{"compound": "amorphous SiO2 with 1.4 free OH per nm²", "system": "etch step (*O)3SiF + HF(g) → (*O)2SiF2 + *OH (HF breaking the Si-O back bond, with a neighbouring group of the surface as the proton's relay), at the Si that starts bonded to F at 1.58, O at 1.62, O at 1.64 and O at 1.66 Å, whose 1.62 Å bond breaks, 1.45 nm² cell", "method": "r²SCAN+rVV10", "remark": "one patch of a glass that a learned potential made; one site of one small amorphous model; the surface is metastable, as it has a lower form; charges from the smooth valence density", "total Bader charge of the atoms that came from the gas (with the products adsorbed) [e]": -0.17}
{"compound": "bare amorphous InGaZnO4", "system": "C atom (in C6H15InN; bonded to 2 H, C and In) of reacted (3-dimethylaminopropyl)dimethylindium (split into C6H15InN (on O) and CH3 (on In)), coverage 0.86 per nm²", "method": "r²SCAN ΔSCF on r²SCAN+rVV10 geometries", "remark": "not checked against measurements; one small patch, and a learned potential made the glass; other products may be lower", "core-level C 1s binding-energy shift (relative to C bonded to 2 H, C and In in gaseous InMe2(dmp)) [eV]": 0.82, "initial-state part of the C 1s shift (relative to C bonded to 2 H, C and In in gaseous InMe2(dmp)) [eV]": 1.81, "final-state (screening) part of the C 1s shift (relative to C bonded to 2 H, C and In in gaseous InMe2(dmp)) [eV]": -0.99}